DFT results

## Sc5MoN6 (C2/m)
HSE12s results
calculated band gap: 0.00 eV

## PrCo2Si2 (I4/mmm, #139)
HSEsol results
calculated band gap: 0.00 eV

## (110) ordered IrIn0.5Ga0.5 surface (P4/mmm, #123), d_slab = 12.6 Å
HSE12s+SOC results
calculated band gap: 0.00 eV

## Zr3FeCu (C2/m), (100) surface, 7.8 Å film
DFT-PBEsol results
calculated band gap: 0.00 eV

## MgCdSSe (Pmc2_1, #26)
GW (G₀W₀@HSE06) results
calculated band gap: 3.57 eV

## CaLa2As2 (P4/mbm), (100) surface, 12.0 Å film
DFT-HSE06 results
calculated band gap: 0.00 eV

## Be2MgZnGe4N8 (Pm, #6)
DFT-HSE06 results
calculated band gap: 3.10 eV

## (010) Ga2SSeTe surface (Cm, #8), d_slab = 3.9 Å
r2SCAN+D3(BJ)-ATM+SOC results
calculated band gap: 2.42 eV

## Ag2CdAlTe4 (C2, #5)
DFT-HSE06 results
calculated band gap: 0.00 eV

## Hf3Ta3ZrV2 (R3)
DFT-r2SCAN results
calculated band gap: 0.00 eV

## Pd8SbSe2 (C2/m)
r2SCAN+SOC results
calculated band gap: 0.00 eV

## Hf3MnPd2 (P4mm, #99)
DFT-HSE06 results
calculated band gap: 0.00 eV

## La3In2, thin (010)-oriented layer, approximately 7 Å thick
DFT-HSE06 results
calculated band gap: 0.00 eV

## Mg2AgInSe4 (Cm, #8)
HISS results
calculated band gap: 1.54 eV

## CsK2Li3Se3O12 (Imm2, #44)
DFT-HSE06 results
calculated band gap: 5.96 eV

## Mg3Ir2CuIn3 (P-62m), (10-10) surface, 6.6 Å film
DFT-HSE06 results
calculated band gap: 0.00 eV